First-principles data

According to hybrid DFT (HSE06), Li4AgCl5 [I4/mmm] has a calculated maximum gap around the Fermi energy of 3.316 eV and a calculated gap between the highest occupied and lowest unoccupied levels of 3.316 eV. At the PBE+D3 level, As5O9Rb3 [P31m] shows a calculated maximum gap around the Fermi energy of 3.194 eV and a calculated gap between the highest occupied and lowest unoccupied levels of 3.194 eV. According to PBE0, O6Sn2TiZr [R3m] has a calculated maximum gap around the Fermi energy of 3.941 eV and a calculated gap between the highest occupied and lowest unoccupied levels of 3.941 eV. At the DFT (LDA) level, HfS2Se2Sn [P3m1] shows a calculated maximum gap around the Fermi energy of 0.537 eV and a calculated gap between the highest occupied and lowest unoccupied levels of 0.537 eV. At the DFT (PBE) level, substitutional mercury on the scandium site in a sheet of GeSc2Te4 (sublattice concentration 1/8) shows a calculated maximum gap around the Fermi energy of 0.452 eV and a calculated gap between the highest occupied and lowest unoccupied levels of 0.000 eV. At the r2SCAN0 level, Cs2Mn3S4 [Ibam] (remark: not the ground state) shows a calculated maximum gap around the Fermi energy of 3.476 eV, a calculated gap between the highest occupied and lowest unoccupied levels of 3.476 eV and a maximum local spin moment of 4.515 μ_B. According to DFT (PBE), Hf3S4Se2 [P3m1] has a calculated maximum gap around the Fermi energy of 0.586 eV and a calculated gap between the highest occupied and lowest unoccupied levels of 0.586 eV. At the HSEsol level, a neutral Li vacancy (site 1 of 2) in Li2TaNbO6 [R3] (40-atom cell) shows a calculated maximum gap around the Fermi energy of 4.344 eV, a calculated gap between the highest occupied and lowest unoccupied levels of 0.000 eV, a net spin magnetic moment per cell of 1 μ_B and a maximum local spin moment of 0.166 μ_B.